* the gas-phase dissociative electron attachment e⁻ + IrMeCl2 → IrMeCl⁻ (rearranged) + Cl: ωB97M-V//ωB97X-D3(BJ) (remark: not checked against measurements; unsure, as CCSD(T) disagrees; a ground state's spin is unsure) thermochemical threshold at 0 K 1.33 eV
* gas-phase dissociative ionization e⁻ + NiH(dmap) → NiH + dmap⁺ (rearranged) + 2 e⁻, dmap: 1-dimethylamino-2-propoxo: PBE0-D3(BJ)//ωB97X-D3(BJ) (remark: not checked against measurements) thermochemical threshold at 0 K 8.51 eV
* the gas-phase dissociative ionization e⁻ + Be(OH)2 → Be(OH)⁺ + OH + 2 e⁻: B2GP-PLYP-D3(BJ)//ωB97X-D3(BJ) (remark: not checked against measurements) thermochemical threshold at 0 K 14.08 eV
* the gas-phase dissociative electron attachment e⁻ + Ir(OMe) → Ir⁻ + OCH3: CCSD(T)//ωB97X-D3(BJ) (remark: not checked against measurements) thermochemical threshold at 0 K 1.25 eV
* electron-induced dipolar dissociation of gaseous GeHF2 into F⁻ and GeHF⁺: B2GP-PLYP-D3(BJ)//ωB97X-D3(BJ) (remark: not checked against measurements) thermochemical threshold at 0 K 10.18 eV
* electron-induced dipolar dissociation of gaseous TeO2F2 into O⁻ and TeOF2⁺: CCSD(T)//ωB97X-D3(BJ) (remark: not checked against measurements) thermochemical threshold at 0 K 11.78 eV
* the gas-phase dissociative ionization e⁻ + Hf(OMe)4(AsH3) → Hf(OMe)4⁺ + AsH3 + 2 e⁻: ωB97M-V//ωB97X-D3(BJ) (remark: not checked against measurements) thermochemical threshold at 0 K 9.19 eV
* the gas-phase ion-pair formation e⁻ + AlF2(NH2) → AlF(NH2)⁺ + F⁻ + e⁻: r2SCAN-D4//ωB97X-D3(BJ) (remark: not checked against measurements) thermochemical threshold at 0 K 11.08 eV
* gas-phase dissociative ionization e⁻ + HfCp → Hf⁺ + Cp + 2 e⁻: CCSD(T)//ωB97X-D3(BJ) (remark: not checked against measurements; spin-contaminated; an atom's spin-orbit lowering may be too small) thermochemical threshold at 0 K 10.80 eV
* gas-phase electron-impact dissociative ionization e + Ta(SiCl3)Cl4 → TaCl4⁺ + SiCl3 + 2e: PBE0-D3(BJ)//ωB97X-D3(BJ) (remark: not checked against measurements) thermochemical threshold at 0 K 9.07 eV
* gas-phase dissociative electron attachment e⁻ + AlH2(NMe2) → AlH(NMe2)⁻ + H: r2SCAN-D4//ωB97X-D3(BJ) (remark: not checked against measurements) thermochemical threshold at 0 K 2.55 eV
* the gas-phase dissociative ionization e⁻ + BHF → BH⁺ + F + 2 e⁻: B2GP-PLYP-D3(BJ)//ωB97X-D3(BJ) (remark: not checked against measurements) thermochemical threshold at 0 K 15.95 eV